DFT results

Formula & Symmetry & System & Theory & Remark & Result \\
\hline
B2 RuAl & Pm-3m & at 7.5 GPa & r²SCAN & - & density of states within about 0.2 eV of the Fermi energy 0.716 states/eV per atom; average v$_F$ 6.080 10⁵ m/s; free-carrier plasma energy averaged over all directions 8.221 eV; direction-averaged ρλ 5.440 10⁻¹⁶ Ω m² \\
rhombohedral Sb & R-3m & +2.4% uniaxial strain along [0001] & SCAN & doubtful: the k-mesh, or the interpolation on it, may be too coarse & density of states within about 0.2 eV of the Fermi energy 0.081 states/eV per atom \\
WTiS$_2$Se$_2$ & P3m1 & - & GFN1-xTB (tight binding) & - & density of states within about 0.2 eV of the Fermi energy 0.239 states/eV per atom \\
Fe4Co3Pt & Cmmm & - & GGA-PBEsol & - & density of states within about 0.2 eV of the Fermi energy 0.884 states/eV per atom; spin polarisation in the vicinity of the Fermi level -57.64 %; largest local spin magnetic moment μ$_{spin}$ 2.716 Bohr magnetons \\
HfZr3TiN5 & Cm & +1.2% uniaxial strain along [001] & GGA-PBEsol & - & density of states within about 0.2 eV of the Fermi energy 0.362 states/eV per atom; elastic strain energy 1.635 meV/atom; stress along the uniaxial loading direction (positive for tension) 3.961 GPa \\
cubic Laves phase HfCo$_2$ & - & - & optB88-vdW & - & density of states within about 0.2 eV of the Fermi energy 1.409 states/eV per atom; spin polarisation in the vicinity of the Fermi level -5.22 %; largest local spin magnetic moment μ$_{spin}$ 0.307 Bohr magnetons \\
K2TiMoO6 & P4/mmm & - & revTPSS & - & density of states within about 0.2 eV of the Fermi energy 0.093 states/eV per atom \\
Cs2AgPCl6 & P4/mmm & 6 GPa & r²SCAN & - & density of states within about 0.2 eV of the Fermi energy 0.123 states/eV per atom \\
1T-NiTe2 & P-3m1 & -1.5% biaxial strain in the (10-10) plane & r2SCAN+rVV10 & - & density of states within about 0.2 eV of the Fermi energy 0.492 states/eV per atom; average v$_F$ 6.351 10⁵ m/s \\
Yb2RbTlS2Se2 & R3m & - & GGA-PBEsol & doubtful & density of states within about 0.2 eV of the Fermi energy 1.630 states/eV per atom \\
MoReP$_2$Cl$_2$ & Cm & biaxial ε$_∥$ = -1.5%, (100) plane & PBE+D3(BJ) & - & density of states within about 0.2 eV of the Fermi energy 0.478 states/eV per atom; elastic strain energy 5.464 meV/atom; average in-plane normal stress (+ tensile, − compressive) -3.217 GPa \\
Ni$_3$CuIn$_2$ & P-6m2 & - & DFT-LDA & - & density of states within about 0.2 eV of the Fermi energy 0.509 states/eV per atom \\